Within r2SCAN meta-GGA, Rh₃Zn₂Sn (P-3m1, #164) is found to have an average Rh Bader charge of -0.60 e, an average Zn Bader charge of 0.49 e and an average Sn Bader charge of 0.81 e. HfIrCu₄ (F-43m, #216) was studied in r2SCAN meta-GGA, where its average Hf Bader charge equals 1.78 e, its average Ir Bader charge equals -1.14 e and its average Cu Bader charge equals -0.16 e. Within r2SCAN meta-GGA, Li₄Be₃(PO₄)₃Cl sodalite is found to have an average Li Bader charge of 0.91 e, an average Be Bader charge of 1.77 e, an average P Bader charge of 3.90 e, an average O Bader charge of -1.65 e and an average Cl Bader charge of -0.89 e. La3Te5 (P63/mcm) was studied in r2SCAN+rVV10, where its average La Bader charge equals 1.70 e and its average Te Bader charge equals -1.02 e. Within r2SCAN+U, Fe₂CrO₅ (C2/c, #15) is found to have an average Fe Bader charge of 1.92 e, an average Cr Bader charge of 2.10 e and an average O Bader charge of -1.19 e. Within r2SCAN meta-GGA, Tb5S7 (C2/m) is found to have an average Tb Bader charge of 1.91 e and an average S Bader charge of -1.36 e. Within r2SCAN+rVV10, FrCuUS₃ (Cmcm, #63) is found to have an average Fr Bader charge of 0.82 e, an average Cu Bader charge of 0.46 e, an average U Bader charge of 2.05 e and an average S Bader charge of -1.11 e. Within r2SCAN meta-GGA, Ti₄AuSiN₂ (P-6m2, #187) is found to have an average Ti Bader charge of 1.52 e, an average Au Bader charge of -1.20 e, an average Si Bader charge of -1.14 e and an average N Bader charge of -1.88 e. CrPaO₅ (C2, #5) was studied in r2SCAN meta-GGA, where its average Cr Bader charge equals 2.23 e, its average Pa Bader charge equals 3.04 e and its average O Bader charge equals -1.05 e. CaY₅ (Cm, #8) was studied in r2SCAN meta-GGA, where its average Ca Bader charge equals 1.06 e and its average Y Bader charge equals -0.17 e. Within r2SCAN meta-GGA, LaAg₁₂ (I4/mmm, #139) is found to have an average La Bader charge of 1.64 e and an average Ag Bader charge of -0.14 e. Ti₄PSe₅ (C2/m, #12) was studied in r2SCAN meta-GGA, where its average Ti Bader charge equals 1.62 e, its average P Bader charge equals -1.73 e and its average Se Bader charge equals -0.95 e. Zn2GaAl2 (C2/m) was studied in r2SCAN meta-GGA, where its average Zn Bader charge equals -0.30 e, its average Ga Bader charge equals -0.39 e and its average Al Bader charge equals 0.49 e. BaSrLuBiO₆ (Pc, #7) was studied in r2SCAN meta-GGA, where its average Ba Bader charge equals 1.57 e, its average Sr Bader charge equals 1.63 e, its average Lu Bader charge equals 2.19 e, its average Bi Bader charge equals 2.59 e and its average O Bader charge equals -1.33 e. GeTeSe (P1, #1) was studied in r2SCAN+rVV10, where its average Ge Bader charge equals 0.70 e, its average Te Bader charge equals -0.18 e and its average Se Bader charge equals -0.52 e. Rb₂NpF₈ (I4/mmm, #139) was studied in r2SCAN+U, where its average Rb Bader charge equals 0.94 e, its average Np Bader charge equals 3.21 e and its average F Bader charge equals -0.64 e.